{"formula": "BaPb2SnTe4", "sg": "P2/m", "xc": "optPBE-vdW", "remark": "doubtful", "effective mass of electrons [m₀]": 0.15}
{"formula": "AuAlS2", "sg": "R-3m", "xc": "rev-vdW-DF2", "effective mass of electrons [m₀]": 0.31}
{"formula": "Ba2PtH4", "sg": "I4/mmm", "xc": "LAK", "effective mass of electrons [m₀]": 0.57}
{"formula": "MgCd4S5", "sg": "R3m", "xc": "PBEsol", "effective mass of electrons [m₀]": 0.14}
{"formula": "HfPtS3Se", "sg": "Cm", "xc": "optB88-vdW", "remark": "doubtful: the gap is so narrow that the bands may be inverted", "effective mass of electrons [m₀]": 0.44}
{"formula": "Ba4CaSe5", "sg": "R-3m", "xc": "PBEsol", "effective mass of electrons [m₀]": 0.40}
{"formula": "CdPSeTe2", "sg": "C2/m", "xc": "r2SCAN+D4", "effective mass of electrons [m₀]": 0.38}
{"formula": "Pb4CdS3Se2", "sg": "I4mm", "xc": "r2SCAN+SOC", "remark": "doubtful", "effective mass of electrons [m₀]": 0.38}